{"formula": "tetragonal Zr₃Te₂", "sg": "I4/mmm, No. 139", "case": "substitutional Se impurity at the Te site, 1 in every 10 substituted", "xc": "HSE06+D3(BJ)", "substitution energy [eV]": -0.79}
{"formula": "orthorhombic CoNbB₂(010) slab", "sg": "Pnma, No. 62", "case": "7.9 Å slab", "xc": "r²SCAN", "surface formation energy [J/m2]": 3.35}
{"formula": "PdAuO2", "sg": "P63/mmc", "case": "neutral Au-on-Pd antisite, 32-atom cell", "xc": "r²SCAN", "DOS within ~0.4 eV of EF [states/eV per atom]": 0.537}
{"formula": "Pb4CdSTe4", "sg": "C2/m", "case": "neutral Te vacancy (next to 3 Cd and 3 Pb), 30-atom cell, from the pure elements", "xc": "MACE-MPA-0 (machine-learned potential)", "formation energy E_f [eV]": 1.25}
{"formula": "rhombohedral AlLaO₃", "case": "substitutional Sn impurity at the Al site, 1 in every 8 substituted", "xc": "HSE06", "calculated highest occupied to lowest unoccupied eigenvalue gap [eV]": 0.000}
{"formula": "PtTe", "sg": "R-3m", "case": "Ge substituting for Pt, 1 in 14", "xc": "r2SCAN+rVV10", "DOS within ~0.4 eV of EF [states/eV per atom]": 0.448}
{"formula": "monoclinic Ga₂In₃P₅(100) slab", "sg": "C2, No. 5", "case": "4.5 Å slab", "xc": "PBEsol", "surface formation energy [J/m2]": 1.05}
{"formula": "orthorhombic Pd₂MgAs", "sg": "Pnma, No. 62", "case": "neutral Mg-on-As antisite, 32 atoms/cell", "xc": "PBEsol", "DOS within ~0.4 eV of EF [states/eV per atom]": 0.340}
{"formula": "ScGa2AlO6", "sg": "C2/c", "case": "(001) surface, 7.7 Å film", "xc": "HISS", "calculated minimum direct band gap [eV]": 5.176}
{"formula": "hexagonal AlCu₃Nb₂(101̄0) slab", "sg": "P6₃/mmc, No. 194", "case": "8.5 Å slab", "xc": "HSE12s", "calculated Eg [eV]": 0.00}
{"formula": "monoclinic CuAg₉", "sg": "P2/m, No. 10", "xc": "r²SCAN", "ΔEf [eV per atom]": 0.04}
{"formula": "monoclinic GaSn₂CuO₄(100) slab", "sg": "C2/m, No. 12", "case": "16.9 Å slab", "xc": "LDA", "electron affinity (EA) [eV]": 3.45}